First-principles data

compound  space group  theory  average volume per atom [A^3/atom]
rhombohedral Pt11ZrS24  R-3  rev-vdW-DF2  19.1
Ga27As26N  P1  HSE06  22.4
hexagonal CaNiO3  P6_322  r²SCAN+U  12.2
monoclinic CaV3O8  C2/m  HSE06  13.4